DFT-PBE run on B4P3Sb (space group P-43m, #215) finished: mixing enthalpy with respect to F-43m BSb and F-43m BP = 121.6 meV/atom